GGA-PBE predicts that Li2GaAlO4 in No. 20 ((001) plane strained biaxially by -1%) has a lattice constant a of 7.383 Å, a unit cell dimension b of 7.452 Å, a length of lattice vector c of 6.416 Å, a theoretical density of 3.285 g cm⁻³, a nearest-neighbor distance averaged over all atoms of 1.831 Å and a shortest bond length from Li to its first coordination sphere of 1.946 Å. PET-OMAD-S (machine-learned potential) gives Ga3PAs2 in No. 44 a ΔE_f of -0.3 eV per atom. MACE-MPA-0 (machine-learned potential) gives Y3AlO6 in No. 8 a B_0 of 76 GPa. MACE-MPA-0 (machine-learned potential) gives TiTaNb2Ru4 in Amm2 a B_0 of 216 GPa. r²SCAN gives Zr2Si2SO7 in No. 8 a calculated minimum direct band gap of 3.588 eV. revPBE predicts that TaSiC2 in No. 186 has an average DOS within approximately ±0.2 eV of the Fermi level of 0.361 states/eV per atom. rev-vdW-DF2 predicts that Ge3Si in No. 156 ((0001) plane strained biaxially by -0.75%) has a calculated minimum direct band gap of 0.247 eV. rVV10 gives Ge2InSbTe5 in P3m1 (-1.5% uniaxial strain along [1-100]) a lattice constant a of 4.272 Å, a length of lattice vector c of 17.70 Å, a theoretical density of 5.997 g cm⁻³, a nearest-neighbor distance averaged over all atoms of 2.951 Å, a shortest bond length from Sb to its first coordination sphere of 3.043 Å and a distance from antimony to the furthest atom in its first coordination sphere of 3.215 Å. In experiments on unstrained Ge2InSbTe5 (trigonal, P-3m1), the density is 6.4356 g/cm³ (X-ray density from lattice parameters).